Calculated properties

Task: estimate the r2SCAN result for rhombohedral CsSc4RuS4 [#166] (remark: the magnetic order is undecided).
Answer: largest atomic moment 0.50 μB, magnetisation 0.02 T, size of the spin polarisation at Fermi level 3 % and lead of parallel spins over the best other order 0.0 meV per magnetic atom

Task: estimate the HSE06 result for CrMoO6 [P-1].
Answer: computed least direct gap 3.43 eV and computed band gap with spin-orbit coupling 3.14 eV

Q: What does r2SCAN give for Nb4N5 [I4/m]?
A: The mean surface energy of the equilibrium shape is 1.40 J/m², the share of the equilibrium shape on its main form of face is 64 %, the flatness of the equilibrium shape is 1.04, the elongation of the equilibrium shape is 1, the sphericity of the equilibrium shape is 0.82 and the formation energy of a 5 nm particle is -1.089 eV per atom.

Q: What does r2SCAN give for orthorhombic Sm2HfN3 [#71]?
A: The bulk modulus is 153 GPa.